First-principles data

We ran HSE06 hybrid DFT on the C–vacancy pair moving on the O sublattice in magnesia (MgO) [Fm-3m, #225] (path: the lowest for long-range travel, charge 0) (remark: a change of spin could lower the barrier; the supercell may bias an open shell's anisotropy; not checked against measurements) and found that its lowest principal value of the saddle's elastic dipole less the ground state's orientation average (positive if it expands the crystal) is 4.8 eV, its middle principal value of the saddle's elastic dipole less the ground state's orientation average (positive if it expands the crystal) is 5.3 eV and its highest principal value of the saddle's elastic dipole less the ground state's orientation average (positive if it expands the crystal) is 17.9 eV.
When SiGe (space group F-43m) doped with 2.2×10²⁰ cm⁻³ Sb occupying 0.926% of the Ge sublattice (ordered alloy, periodic array of neutral dopants, at the undoped r2SCAN lattice, no spin-orbit coupling) is calculated with LAK on r2SCAN geometries (remark: not checked against measurements), the dopant scattering potential for electrons (rms matrix element times cell volume, between states 0.38 Å⁻¹ apart and 0.00 eV from the band edge) is 31 eV Å³.
We ran r2SCAN (VASP) on Be substituting for Al at an intrinsic stacking fault (ISF) on (111) in aluminum antimonide (AlSb) [F-43m, #216] (charge -1, relative to its site in the bulk on the polar fault's lower-energy side) (remark: not checked against measurements; uncertain by about 0.005 eV from the potential step across the fault) and found that its site energy (0.5 Å from the fault's middle towards the cation face, in hexagonal stacking) is 0.040 eV, its site energy (3.1 Å from the fault's middle towards the anion face, in hexagonal stacking) is 0.027 eV, its site energy (4.0 Å from the fault's middle towards the cation face, in cubic stacking) is 0.018 eV and its site energy (11.2 Å from the fault's middle towards the cation face, in cubic stacking) is 0.006 eV.
When the reaction C (adatom) + Si (top layer) → C (top layer) + Si (adatom) (incorporation of an adatom) on clean strained-Si (001) surface (2×1, +1.5% in-plane strain) (2.44 nm² cell) is calculated with HSE06-D3(BJ)//r2SCAN+rVV10 (remark: not checked against measurements; a bare dimer is flat rather than buckled in some state; on this stretched face a flat dimer may be lower), the incorporation energy (negative if favourable) is -0.74 eV.